DFT results

amorphous HfO2 with 6.7 OH per nm², reaction SiH3(nBu) → SiH2(nBu)* + H* (with one of the surface's OH pulled off it and onto the Si in the product's settled form, so that the unit has no bond to the surface; SiH3(nBu) = butylsilane), 1.19 nm² cell by HSE06-D3(BJ)//r2SCAN+rVV10 (remark: not checked against measurements; a product has no bond to the surface, and might desorb; one patch of a glass that a learned potential made) → reaction energy from the separated reactants to the adsorbed products, with the surface annealed -0.43 eV